First-principles data

compound  case  functional  remark  result
an isolated pair of neutral Be and Si atoms  lowest electronic state found, head-on collision, by centre-of-mass energy  scalar-relativistic LDA  not checked against measurements  internuclear separation at closest approach for E = 1 eV 1.539 Å; internuclear separation at closest approach for E = 3 eV 1.437 Å; internuclear separation at closest approach for E = 10 eV 1.204 Å; internuclear separation at closest approach for E = 30 eV 0.896 Å; internuclear separation at closest approach for E = 100 eV 0.617 Å; internuclear separation at closest approach for E = 300 eV 0.422 Å
neutral Co atom interacting with a neutral Nb atom in vacuum  lowest electronic state found, head-on collision, by centre-of-mass energy  scalar-relativistic LDA  not checked against measurements  internuclear separation at closest approach for E = 1 eV 1.471 Å; internuclear separation at closest approach for E = 3 eV 1.431 Å; internuclear separation at closest approach for E = 10 eV 1.337 Å; internuclear separation at closest approach for E = 30 eV 1.194 Å; internuclear separation at closest approach for E = 100 eV 0.989 Å; internuclear separation at closest approach for E = 300 eV 0.793 Å
neutral V atom interacting with a neutral Te atom in vacuum  lowest electronic state found, head-on collision, by centre-of-mass energy  scalar-relativistic LDA  not checked against measurements  internuclear separation at closest approach for E = 1000 eV 0.611 Å; internuclear separation at closest approach for E = 3000 eV 0.4298 Å
neutral Xe atom interacting with a neutral Lu atom in vacuum  lowest electronic state found, head-on collision, by centre-of-mass energy  scalar-relativistic Hartree-Fock  not checked against measurements  internuclear separation at closest approach for E = 1000 eV 0.744 Å; internuclear separation at closest approach for E = 3000 eV 0.548 Å
neutral Tc atom interacting with a neutral Bi atom in vacuum  lowest electronic state found, head-on collision, by centre-of-mass energy  scalar-relativistic ωB97M-V  not checked against measurements  internuclear separation at closest approach for E = 300 eV 1.005 Å; internuclear separation at closest approach for E = 1000 eV 0.752 Å; internuclear separation at closest approach for E = 3000 eV 0.550 Å
neutral C atom interacting with a neutral Pt atom in vacuum  lowest electronic state found, head-on collision, by centre-of-mass energy  scalar-relativistic CCSD(T)  not checked against measurements; lacks spin-orbit coupling, which matters here  internuclear separation at closest approach for E = 1 eV 1.284 Å; internuclear separation at closest approach for E = 3 eV 1.251 Å; internuclear separation at closest approach for E = 10 eV 1.167 Å; internuclear separation at closest approach for E = 30 eV 1.032 Å; internuclear separation at closest approach for E = 100 eV 0.839 Å
an isolated pair of neutral Ti and Ta atoms  lowest electronic state found, head-on collision, by centre-of-mass energy  scalar-relativistic CCSD(T)  not checked against measurements; lacks spin-orbit coupling, which matters here; less sure, as one determinant describes the pair poorly  internuclear separation at closest approach for E = 1 eV 1.677 Å; internuclear separation at closest approach for E = 3 eV 1.604 Å
neutral V atom interacting with a neutral Rb atom in vacuum  lowest electronic state found, head-on collision, by centre-of-mass energy  scalar-relativistic CCSD(T)  not checked against measurements  internuclear separation at closest approach for E = 10 eV 1.638 Å; internuclear separation at closest approach for E = 30 eV 1.357 Å; internuclear separation at closest approach for E = 100 eV 1.059 Å; internuclear separation at closest approach for E = 300 eV 0.811 Å; internuclear separation at closest approach for E = 1000 eV 0.565 Å; internuclear separation at closest approach for E = 3000 eV 0.3898 Å
neutral Be atom interacting with a neutral Mo atom in vacuum  lowest electronic state found, head-on collision, by centre-of-mass energy  scalar-relativistic LDA  not checked against measurements  internuclear separation at closest approach for E = 1 eV 1.654 Å; internuclear separation at closest approach for E = 3 eV 1.493 Å; internuclear separation at closest approach for E = 10 eV 1.232 Å; internuclear separation at closest approach for E = 30 eV 0.997 Å; internuclear separation at closest approach for E = 100 eV 0.757 Å; internuclear separation at closest approach for E = 300 eV 0.542 Å
neutral Ag atom interacting with a neutral Ba atom in vacuum  lowest electronic state found, head-on collision, by centre-of-mass energy  scalar-relativistic MP2  not checked against measurements  internuclear separation at closest approach for E = 1 eV 2.206 Å; internuclear separation at closest approach for E = 3 eV 2.042 Å; internuclear separation at closest approach for E = 100 eV 1.233 Å; internuclear separation at closest approach for E = 300 eV 0.990 Å; internuclear separation at closest approach for E = 1000 eV 0.731 Å; internuclear separation at closest approach for E = 3000 eV 0.528 Å
neutral He atom interacting with a neutral Te atom in vacuum  lowest electronic state found, head-on collision, by centre-of-mass energy  scalar-relativistic ωB97M-V  not checked against measurements  internuclear separation at closest approach for E = 1000 eV 0.2873 Å; internuclear separation at closest approach for E = 3000 eV 0.1642 Å
neutral N atom interacting with a neutral Fe atom in vacuum  lowest electronic state found, head-on collision, by centre-of-mass energy  scalar-relativistic ωB97M-V  not checked against measurements  internuclear separation at closest approach for E = 1 eV 1.251 Å; internuclear separation at closest approach for E = 3 eV 1.178 Å; internuclear separation at closest approach for E = 10 eV 1.052 Å; internuclear separation at closest approach for E = 30 eV 0.892 Å; internuclear separation at closest approach for E = 100 eV 0.702 Å; internuclear separation at closest approach for E = 300 eV 0.537 Å
neutral F atom interacting with a neutral Ru atom in vacuum  lowest electronic state found, head-on collision, by centre-of-mass energy  scalar-relativistic r2SCAN  not checked against measurements  internuclear separation at closest approach for E = 1000 eV 0.4612 Å; internuclear separation at closest approach for E = 3000 eV 0.3014 Å
neutral Zn atom interacting with a neutral Hf atom in vacuum  lowest electronic state found, head-on collision, by centre-of-mass energy  scalar-relativistic ωB97M-V  not checked against measurements; lacks spin-orbit coupling, which matters here  internuclear separation at closest approach for E = 1 eV 2.196 Å; internuclear separation at closest approach for E = 3 eV 1.973 Å; internuclear separation at closest approach for E = 10 eV 1.671 Å; internuclear separation at closest approach for E = 30 eV 1.381 Å; internuclear separation at closest approach for E = 100 eV 1.099 Å
an isolated pair of neutral Br and Sn atoms  lowest electronic state found, head-on collision, by centre-of-mass energy  scalar-relativistic CCSD(T)  not checked against measurements  internuclear separation at closest approach for E = 1 eV 1.929 Å; internuclear separation at closest approach for E = 3 eV 1.852 Å; internuclear separation at closest approach for E = 10 eV 1.685 Å; internuclear separation at closest approach for E = 30 eV 1.459 Å; internuclear separation at closest approach for E = 100 eV 1.167 Å; internuclear separation at closest approach for E = 300 eV 0.918 Å
neutral Co atom interacting with a neutral Pb atom in vacuum  lowest electronic state found, head-on collision, by centre-of-mass energy  scalar-relativistic r2SCAN  not checked against measurements  internuclear separation at closest approach for E = 300 eV 0.898 Å; internuclear separation at closest approach for E = 1000 eV 0.664 Å; internuclear separation at closest approach for E = 3000 eV 0.4863 Å
an isolated pair of neutral Kr and Re atoms  lowest electronic state found, head-on collision, by centre-of-mass energy  scalar-relativistic CCSD(T)  not checked against measurements; lacks spin-orbit coupling, which matters here  internuclear separation at closest approach for E = 1 eV 2.559 Å; internuclear separation at closest approach for E = 3 eV 2.153 Å; internuclear separation at closest approach for E = 10 eV 1.790 Å; internuclear separation at closest approach for E = 30 eV 1.489 Å; internuclear separation at closest approach for E = 100 eV 1.188 Å
neutral Ar atom interacting with a neutral Sn atom in vacuum  lowest electronic state found, head-on collision, by centre-of-mass energy  scalar-relativistic ωB97M-V  not checked against measurements  internuclear separation at closest approach for E = 1000 eV 0.592 Å; internuclear separation at closest approach for E = 3000 eV 0.3993 Å
an isolated pair of neutral Kr and Hg atoms  lowest electronic state found, head-on collision, by centre-of-mass energy  scalar-relativistic Hartree-Fock  not checked against measurements  internuclear separation at closest approach for E = 1 eV 2.728 Å; internuclear separation at closest approach for E = 3 eV 2.303 Å; internuclear separation at closest approach for E = 10 eV 1.879 Å; internuclear separation at closest approach for E = 30 eV 1.544 Å; internuclear separation at closest approach for E = 100 eV 1.221 Å; internuclear separation at closest approach for E = 300 eV 0.964 Å
neutral Ca atom interacting with a neutral Cd atom in vacuum  lowest electronic state found, head-on collision, by centre-of-mass energy  scalar-relativistic LDA  not checked against measurements  internuclear separation at closest approach for E = 1000 eV 0.595 Å; internuclear separation at closest approach for E = 3000 eV 0.4051 Å
neutral Si atom interacting with a neutral W atom in vacuum  lowest electronic state found, head-on collision, by centre-of-mass energy  scalar-relativistic PBE0  not checked against measurements  internuclear separation at closest approach for E = 300 eV 0.795 Å; internuclear separation at closest approach for E = 1000 eV 0.562 Å; internuclear separation at closest approach for E = 3000 eV 0.3933 Å
neutral Ti atom interacting with a neutral Cr atom in vacuum  lowest electronic state found, head-on collision, by centre-of-mass energy  scalar-relativistic ωB97M-V  not checked against measurements  internuclear separation at closest approach for E = 1 eV 1.614 Å; internuclear separation at closest approach for E = 3 eV 1.464 Å; internuclear separation at closest approach for E = 10 eV 1.288 Å; internuclear separation at closest approach for E = 30 eV 1.105 Å; internuclear separation at closest approach for E = 100 eV 0.882 Å; internuclear separation at closest approach for E = 300 eV 0.690 Å
an isolated pair of neutral Sb and I atoms  lowest electronic state found, head-on collision, by centre-of-mass energy  scalar-relativistic r2SCAN  not checked against measurements  internuclear separation at closest approach for E = 1 eV 2.128 Å; internuclear separation at closest approach for E = 3 eV 2.036 Å; internuclear separation at closest approach for E = 10 eV 1.846 Å; internuclear separation at closest approach for E = 30 eV 1.597 Å; internuclear separation at closest approach for E = 100 eV 1.281 Å; internuclear separation at closest approach for E = 300 eV 1.013 Å
neutral Se atom interacting with a neutral Pb atom in vacuum  lowest electronic state found, head-on collision, by centre-of-mass energy  scalar-relativistic LDA  not checked against measurements; lacks spin-orbit coupling, which matters here  internuclear separation at closest approach for E = 1 eV 1.824 Å; internuclear separation at closest approach for E = 3 eV 1.770 Å; internuclear separation at closest approach for E = 10 eV 1.642 Å; internuclear separation at closest approach for E = 30 eV 1.449 Å; internuclear separation at closest approach for E = 100 eV 1.187 Å
neutral Be atom interacting with a neutral Hg atom in vacuum  lowest electronic state found, head-on collision, by centre-of-mass energy  scalar-relativistic CCSD(T)  not checked against measurements  internuclear separation at closest approach for E = 1 eV 2.020 Å; internuclear separation at closest approach for E = 3 eV 1.732 Å; internuclear separation at closest approach for E = 10 eV 1.406 Å; internuclear separation at closest approach for E = 30 eV 1.117 Å; internuclear separation at closest approach for E = 100 eV 0.839 Å; internuclear separation at closest approach for E = 300 eV 0.608 Å
neutral C atom interacting with a neutral O atom in vacuum  lowest electronic state found, head-on collision, by centre-of-mass energy  scalar-relativistic LDA  not checked against measurements  internuclear separation at closest approach for E = 1 eV 0.809 Å; internuclear separation at closest approach for E = 3 eV 0.794 Å; internuclear separation at closest approach for E = 10 eV 0.751 Å; internuclear separation at closest approach for E = 30 eV 0.673 Å; internuclear separation at closest approach for E = 100 eV 0.539 Å; internuclear separation at closest approach for E = 300 eV 0.3803 Å
neutral Li atom interacting with a neutral Ti atom in vacuum  lowest electronic state found, head-on collision, by centre-of-mass energy  scalar-relativistic MP2  not checked against measurements  internuclear separation at closest approach for E = 1000 eV 0.2535 Å; internuclear separation at closest approach for E = 3000 eV 0.1385 Å
an isolated pair of neutral Cl and Y atoms  lowest electronic state found, head-on collision, by centre-of-mass energy  scalar-relativistic MP2  not checked against measurements; less sure, as one determinant describes the pair poorly  internuclear separation at closest approach for E = 100 eV 1.057 Å
an isolated pair of neutral O and Cd atoms  lowest electronic state found, head-on collision, by centre-of-mass energy  scalar-relativistic MP2  not checked against measurements  internuclear separation at closest approach for E = 1000 eV 0.4596 Å; internuclear separation at closest approach for E = 3000 eV 0.2973 Å
neutral Cu atom interacting with a neutral Sr atom in vacuum  lowest electronic state found, head-on collision, by centre-of-mass energy  scalar-relativistic LDA  not checked against measurements  internuclear separation at closest approach for E = 1000 eV 0.598 Å; internuclear separation at closest approach for E = 3000 eV 0.4163 Å
an isolated pair of neutral Ne and Pb atoms  lowest electronic state found, head-on collision, by centre-of-mass energy  scalar-relativistic MP2  not checked against measurements  internuclear separation at closest approach for E = 300 eV 0.770 Å; internuclear separation at closest approach for E = 1000 eV 0.540 Å; internuclear separation at closest approach for E = 3000 eV 0.3689 Å
an isolated pair of neutral Mn and Y atoms  lowest electronic state found, head-on collision, by centre-of-mass energy  scalar-relativistic ωB97M-V  not checked against measurements  internuclear separation at closest approach for E = 1 eV 2.076 Å; internuclear separation at closest approach for E = 3 eV 1.739 Å; internuclear separation at closest approach for E = 10 eV 1.475 Å; internuclear separation at closest approach for E = 30 eV 1.251 Å; internuclear separation at closest approach for E = 100 eV 1.007 Å; internuclear separation at closest approach for E = 300 eV 0.801 Å